First-principles data

- α-Al2O3 [R-3c], Ge on Al's site next to a vacancy of O, charge 0, spin 1/2, about C1 symmetry, nucleus: Al with 5 O at 1.82 to 1.98 Å, 3.18 Å from the atom with the most spin: PBEsol on HSE06 geometries (remark: the isotropic part lacks core polarization) isotropic ²⁷Al hyperfine coupling a 115 MHz, axial ²⁷Al hyperfine coupling b (A∥ = a + 2b) 8.27 MHz